Calculated properties

α-dipotassium ditelluride, Rb-on-K substitution (site 1 of 2), 1 of 18 replaced by TM (remark: doubtful: it includes the strain energy of another functional's geometry) -> energy of substitution 0.0 eV
LaPd4Se2 (space group P42/mnm), K-on-La substitution, 1 of 4 replaced by HSE (remark: doubtful) -> energy of substitution 3.1 eV